| Crystal | Space group | Theory | Volume [Å³/atom] |
|---|---|---|---|
| MnRuBr5 (manganese ruthenium bromide) | C2/m | r2SCAN+U+rVV10 | 27 |